Computed values

RuFeBr6 in R3, sheet, 1 layer
functional: rev-vdW-DF2
remark: doubtful
work function: 5.99 eV

tetragonal Ga4AlAs5 (gallium aluminum arsenide) in I-4, #82
functional: PET-OMat-S (machine-learned potential)
volume: 23.8 Å³ per atom

monoclinic BiSbSeTe2 in P2/m, #10, isolated sheet, 3 layers
functional: PBE+D3(BJ)
remark: doubtful: the gap is so narrow that the bands may be inverted
mean electron mass: 0.08 electron masses

trigonal intermetallic WMo2 in P-3m1, #164, chromium dopant on a tungsten site (CrW), 11.1% Cr
functional: rev-vdW-DF2
density of states within about 0.4 eV of the Fermi level: 0.632 states/eV per atom